Computed values

Q: What does r²SCAN give for CoNi3Be4 (R3, #146)?
A: The ρ_calc is 6.24 g/cm3, the energy above the convex hull of competing phases is 227 meV atom⁻¹, the cohesion energy is 4.44 eV/atom and the density of states at the Fermi level is 0.43 per eV per atom.

Task: estimate the GGA-PBEsol result for Ca2CuNiN2 (112) (P42/mnm, #136).
Answer: work function φ 3.42 eV

Task: estimate the r²SCAN result for MnCu4Sn (F-43m, #216).
Answer: ΔEf -0.04 eV/atom

Q: What does r2SCAN+U+rVV10 give for Hg2MnF6 (C2/c, #15)?
A: The ΔEf is -2.06 eV/atom.

Task: estimate the r²SCAN result for MgV6S12 (P21/m, #11) (remark: the magnetic order is undecided).
Answer: highest magnetic moment on any atom 1.34 μB, volume magnetization μ0M 0.27 T, magnitude of the spin polarization at the Fermi level 100 % and energy of the lowest non-ferromagnetic order relative to the ferromagnetic state 4 meV per magnetic atom

Task: estimate the r2SCAN+rVV10 result for MgZnGe2As3P (P1).
Answer: shear modulus 37 GPa and E 93 GPa

Task: estimate the r²SCAN result for NiTi2V2N3 (P21/m).
Answer: net magnetization 0.00 Bohr magnetons per atom

Task: estimate the r²SCAN result for KSr5Ti4V2N12 (P4mm).
Answer: shear modulus 55 GPa and E 143 GPa

Q: What does r²SCAN give for LiLaY2TiO7 (P21, #4)?
A: The net magnetization is 0.00 Bohr magnetons per atom.

Q: What does r²SCAN give for VWN3 (P3m1, #156)?
A: The ρ_calc is 10.06 g/cm3, the energy above the convex hull of competing phases is 140 meV atom⁻¹, the cohesion energy is 6.09 eV/atom and the density of states at the Fermi level is 0.05 per eV per atom.

Q: What does r²SCAN give for W2Ni3Si (P63/mmc)?
A: The ΔEf is -0.30 eV/atom.

Task: estimate the r2SCAN+rVV10 result for PbSnSe3 (Pnma, #62).
Answer: shear modulus 11 GPa and E 30 GPa

Q: What does r2SCAN+rVV10 give for HgGa2SnAs4 (I-4, #82)?
A: The ΔEf is -0.22 eV/atom.

Q: What does r²SCAN give for GdLuY2RuBr5 (P1, #1)?
A: The shear modulus is 15 GPa and the E is 36 GPa.

Task: estimate the r2SCAN+U+rVV10 result for Cr3Si4O12 (P1, #1).
Answer: cell volume per atom 11.7 Å3/atom

Task: estimate the r2SCAN+U+rVV10 result for Cu3Re2O10 (P-1).
Answer: cell volume per atom 13.9 Å3/atom